Calculated properties

compound & symmetry & functional & theoretical density [g/cm3] & formation energy with respect to competing phases [meV per atom] & crystal binding energy relative to isolated atoms [eV atom⁻¹] & DOS at the Fermi level [per eV per atom] \\
\hline
triclinic YGe$_3$N$_3$ & P1, No. 1 & r2SCAN & 5.35 & 110 & 4.84 & 0.05 \\
AgZrO3 & I4/mmm & r2SCAN & 6.71 & 299 & 5.43 & 0.31 \\